DFT results

Within r2SCAN, cesium tin(IV) iodide double perovskite (biaxial ε_∥ = -2%, (001) plane) is found to have an energy relative to the unstrained structure of 2.011 meV per atom and an average in-plane stress (σ_xx + σ_yy)/2 (tensile > 0) of -0.355 GPa.
InAlO3 (R3c) (+0.5% biaxial strain in the (11-20) plane) was studied in BLYP+D3, where its orientationally averaged effective hole mass (harmonic average) equals 2.770 m_0.
orthorhombic TaMo3S8 (Imm2) was studied in r2SCAN+D3(BJ), where its enthalpy of formation equals -1.10 eV atom⁻¹.
tetragonal Cs2AuBiI6 (P4/mmm) was studied in MACE-MPA-0 (machine-learned potential), where its V/N equals 47.3 A^3/atom.